formula, space group, case, expt., functional, remark, result
KYSe2, R3m, -, -, PET-OMAD-S (machine-learned potential), -, mean lattice thermal conductivity at 300 K 3.177 W/(m K); lattice thermal conductivity across the c axis at 300 K 4.084 W/(m K); lattice thermal conductivity along the c axis at 300 K 1.363 W/(m K); mean lattice thermal conductivity at 300 K with a single isotope of each element 3.222 W/(m K)
ordered Mg0.5Cd0.5O, No. 166, +1.6% biaxial strain in the (0001) plane, -, PET-OMAD-S (machine-learned potential), -, mean lattice thermal conductivity at 300 K 5.976 W/(m K); lattice thermal conductivity across the c axis at 300 K 6.068 W/(m K); lattice thermal conductivity along the c axis at 300 K 5.792 W/(m K); mean lattice thermal conductivity at 300 K with a single isotope of each element 6.081 W/(m K)
fluorite calcium fluoride, -, -, "thermal conductivity 9.7 W/(m K) (fluorite, 300 K)", PET-OMAD-S (machine-learned potential), -, mean lattice thermal conductivity at 300 K 9.033 W/(m K); mean lattice thermal conductivity at 300 K with a single isotope of each element 9.077 W/(m K)
ordered Mg0.25Zn0.75O, No. 115, +2% biaxial strain in the (001) plane, -, r2SCAN, -, mean lattice thermal conductivity at 300 K 30.84 W/(m K); lattice thermal conductivity across the c axis at 300 K 33.61 W/(m K); lattice thermal conductivity along the c axis at 300 K 25.28 W/(m K); mean lattice thermal conductivity at 300 K with a single isotope of each element 33.11 W/(m K)
Rb2PdTe2, No. 71, -, -, PET-OMAD-S (machine-learned potential), -, mean lattice thermal conductivity at 300 K 1.127 W/(m K); mean lattice thermal conductivity at 300 K with a single isotope of each element 1.132 W/(m K)
AlGaN2, P3m1, 1 + 1 superlattice, -, PBEsol, -, mean lattice thermal conductivity at 300 K 175.9 W/(m K); lattice thermal conductivity across the c axis at 300 K 200.9 W/(m K); lattice thermal conductivity along the c axis at 300 K 125.8 W/(m K); mean lattice thermal conductivity at 300 K with a single isotope of each element 189.0 W/(m K)
wurtzite indium antimonide, -, -, "InSb (F-43m): thermal conductivity 0.166 W/(cm K) (300 K, lattice part); InSb (zincblende, F-43m): thermal conductivity 18 W/(m K) (298 K)", PET-OMAD-S (machine-learned potential), -, mean lattice thermal conductivity at 300 K 9.424 W/(m K); lattice thermal conductivity across the c axis at 300 K 8.902 W/(m K); lattice thermal conductivity along the c axis at 300 K 10.47 W/(m K); mean lattice thermal conductivity at 300 K with a single isotope of each element 9.467 W/(m K)
ordered In0.5Al0.5P0.5Sb0.5, No. 25, at 0.5 GPa, -, PET-MAD-S 1.6 (machine-learned potential), -, mean lattice thermal conductivity at 300 K 19.37 W/(m K); mean lattice thermal conductivity at 300 K with a single isotope of each element 19.55 W/(m K)
anhydrite (calcium sulfate), No. 63, -, "thermal conductivity 4.77 W/(m K) (anhydrite, 298 K)", PET-OMat-S (machine-learned potential), -, mean lattice thermal conductivity at 300 K 4.537 W/(m K); mean lattice thermal conductivity at 300 K with a single isotope of each element 4.572 W/(m K)
Al6PAs2Sb3, No. 156, +1.5% biaxial strain in the (0001) plane, -, PET-OMat-S (machine-learned potential), -, mean lattice thermal conductivity at 300 K 18.31 W/(m K); lattice thermal conductivity across the c axis at 300 K 21.75 W/(m K); lattice thermal conductivity along the c axis at 300 K 11.43 W/(m K); mean lattice thermal conductivity at 300 K with a single isotope of each element 18.50 W/(m K)
B2NP, No. 26, +2.4% biaxial strain in the (001) plane, -, PET-OMat-S (machine-learned potential), -, mean lattice thermal conductivity at 300 K 47.06 W/(m K); mean lattice thermal conductivity at 300 K with a single isotope of each element 48.97 W/(m K)
tellurobismuthite (bismuth telluride), -, -, "thermal conductivity 1.5 W/(m K), thermal conductivity 1.5 W/(m K) (rhombohedral, in the basal plane, approximate value), thermal conductivity 0.7 W/(m K) (along c, 300 K, lattice part)", PET-MAD-S 1.6+D3(BJ) (machine-learned potential), -, mean lattice thermal conductivity at 300 K 1.656 W/(m K); lattice thermal conductivity across the c axis at 300 K 2.078 W/(m K); lattice thermal conductivity along the c axis at 300 K 0.810 W/(m K); mean lattice thermal conductivity at 300 K with a single isotope of each element 1.667 W/(m K)
Mg5ZnO6, No. 164, -, -, r2SCAN, -, mean lattice thermal conductivity at 300 K 16.14 W/(m K); lattice thermal conductivity across the c axis at 300 K 19.46 W/(m K); lattice thermal conductivity along the c axis at 300 K 9.512 W/(m K); mean lattice thermal conductivity at 300 K with a single isotope of each element 17.12 W/(m K)
Ga3Al4P7, No. 160, -, -, PET-MAD-S 1.6+D3(BJ) (machine-learned potential), -, mean lattice thermal conductivity at 300 K 46.62 W/(m K); lattice thermal conductivity across the c axis at 300 K 55.08 W/(m K); lattice thermal conductivity along the c axis at 300 K 29.70 W/(m K); mean lattice thermal conductivity at 300 K with a single isotope of each element 47.71 W/(m K)
ZnCN2, C2/m, -, -, PBEsol, doubtful: it relaxed to a cell whose proportions differ from the given one's by over 8%, mean lattice thermal conductivity at 300 K 5.518 W/(m K); mean lattice thermal conductivity at 300 K with a single isotope of each element 5.552 W/(m K); lattice thermal conductivity across the c axis at 300 K 4.143 W/(m K); lattice thermal conductivity along the c axis at 300 K 7.454 W/(m K)
InGa2Al3N6, No. 156, -, -, PET-OMat-S (machine-learned potential), -, mean lattice thermal conductivity at 300 K 84.40 W/(m K); lattice thermal conductivity across the c axis at 300 K 102.1 W/(m K); lattice thermal conductivity along the c axis at 300 K 49.01 W/(m K); mean lattice thermal conductivity at 300 K with a single isotope of each element 87.22 W/(m K)
NaAlS2, No. 166, -, -, r2SCAN, -, mean lattice thermal conductivity at 300 K 6.334 W/(m K); lattice thermal conductivity across the c axis at 300 K 7.912 W/(m K); lattice thermal conductivity along the c axis at 300 K 3.177 W/(m K); mean lattice thermal conductivity at 300 K with a single isotope of each element 6.364 W/(m K)
trigonal lithium hexafluorozirconate, -, -, -, r2SCAN, -, mean lattice thermal conductivity at 300 K 4.070 W/(m K); lattice thermal conductivity across the c axis at 300 K 3.743 W/(m K); lattice thermal conductivity along the c axis at 300 K 4.723 W/(m K); mean lattice thermal conductivity at 300 K with a single isotope of each element 4.087 W/(m K)
Ga2AlP2As, No. 119, at 4 GPa, -, PET-OMat-S (machine-learned potential), -, mean lattice thermal conductivity at 300 K 28.05 W/(m K); lattice thermal conductivity across the c axis at 300 K 30.85 W/(m K); mean lattice thermal conductivity at 300 K with a single isotope of each element 28.47 W/(m K)
MgInAlO4, No. 160, +2% uniaxial strain along [0001], -, PET-MAD-S 1.6+D3(BJ) (machine-learned potential), -, mean lattice thermal conductivity at 300 K 23.99 W/(m K); lattice thermal conductivity across the c axis at 300 K 29.84 W/(m K); lattice thermal conductivity along the c axis at 300 K 12.29 W/(m K); mean lattice thermal conductivity at 300 K with a single isotope of each element 24.18 W/(m K)
ordered Mg0.5Zn0.5O, No. 160, -, -, r2SCAN, -, mean lattice thermal conductivity at 300 K 42.82 W/(m K); lattice thermal conductivity across the c axis at 300 K 48.19 W/(m K); lattice thermal conductivity along the c axis at 300 K 32.08 W/(m K); mean lattice thermal conductivity at 300 K with a single isotope of each element 46.74 W/(m K)
GaSCl, R3m, -, -, PET-OMat-S+D3(BJ) (machine-learned potential), -, mean lattice thermal conductivity at 300 K 4.526 W/(m K); lattice thermal conductivity across the c axis at 300 K 6.232 W/(m K); lattice thermal conductivity along the c axis at 300 K 1.112 W/(m K); mean lattice thermal conductivity at 300 K with a single isotope of each element 4.638 W/(m K)
Mg3ZnSe4, P-43m, -, -, PET-OMat-S (machine-learned potential), -, mean lattice thermal conductivity at 300 K 12.71 W/(m K); mean lattice thermal conductivity at 300 K with a single isotope of each element 13.47 W/(m K)
Mg5Zn2O7, No. 139, -, -, r2SCAN, -, mean lattice thermal conductivity at 300 K 18.80 W/(m K); lattice thermal conductivity across the c axis at 300 K 21.43 W/(m K); mean lattice thermal conductivity at 300 K with a single isotope of each element 19.39 W/(m K)
CdI2-type hafnium diselenide, -, -, -, rVV10, -, mean lattice thermal conductivity at 300 K 5.824 W/(m K); lattice thermal conductivity across the c axis at 300 K 7.842 W/(m K); mean lattice thermal conductivity at 300 K with a single isotope of each element 5.867 W/(m K)
Ba2ZrSnO6, No. 225, -, -, PBEsol, -, mean lattice thermal conductivity at 300 K 6.213 W/(m K); mean lattice thermal conductivity at 300 K with a single isotope of each element 6.264 W/(m K)
GaAl2As2Sb, No. 119, +1.5% uniaxial strain along [100], -, PET-OMat-S (machine-learned potential), -, mean lattice thermal conductivity at 300 K 25.28 W/(m K); lattice thermal conductivity across the c axis at 300 K 28.26 W/(m K); mean lattice thermal conductivity at 300 K with a single isotope of each element 25.65 W/(m K)
SnPtS4, No. 156, 1 + 1 superlattice, -, r2SCAN+D3(BJ), -, mean lattice thermal conductivity at 300 K 36.38 W/(m K); lattice thermal conductivity across the c axis at 300 K 53.82 W/(m K); lattice thermal conductivity along the c axis at 300 K 1.523 W/(m K); mean lattice thermal conductivity at 300 K with a single isotope of each element 37.55 W/(m K)
ordered Al0.75Ga0.25N, No. 186, -, -, PET-OMat-S (machine-learned potential), -, mean lattice thermal conductivity at 300 K 98.67 W/(m K); lattice thermal conductivity across the c axis at 300 K 95.85 W/(m K); lattice thermal conductivity along the c axis at 300 K 104.3 W/(m K); mean lattice thermal conductivity at 300 K with a single isotope of each element 102.8 W/(m K)
Sc2VPO8, No. 119, -, -, PBEsol, -, mean lattice thermal conductivity at 300 K 6.005 W/(m K); lattice thermal conductivity across the c axis at 300 K 5.647 W/(m K); lattice thermal conductivity along the c axis at 300 K 6.721 W/(m K); mean lattice thermal conductivity at 300 K with a single isotope of each element 6.011 W/(m K); mean electronic relative permittivity 4.489; long-wavelength refractive index (mean over directions) 2.119
Si, Pbam, -, Si (Fd-3m): thermal conductivity 145 W/(m K), PET-OMAD-S (machine-learned potential), -, mean lattice thermal conductivity at 300 K 42.31 W/(m K); mean lattice thermal conductivity at 300 K with a single isotope of each element 43.43 W/(m K)
GaAlBAs3, P3m1, at 5 GPa, -, PET-OMat-S (machine-learned potential), -, mean lattice thermal conductivity at 300 K 22.83 W/(m K); lattice thermal conductivity across the c axis at 300 K 26.62 W/(m K); lattice thermal conductivity along the c axis at 300 K 15.26 W/(m K); mean lattice thermal conductivity at 300 K with a single isotope of each element 23.16 W/(m K)